Computed values

CH₂NH₂(ads) → CH₂(ads) + NH₂(ads) on ScSi(010) (Sc/Si termination, cell axes c < a < b) was studied in rev-vdW-DF2, where its d(C–N) at the transition state for the bond being cleaved equals 2.37 Å, its ν_imag of the transition state (magnitude, slab frozen) equals 279 cm⁻¹, its total net Bader charge of the adsorbed species in the TS geometry equals -1.07 e and its ZPE correction to the forward barrier equals -0.16 eV.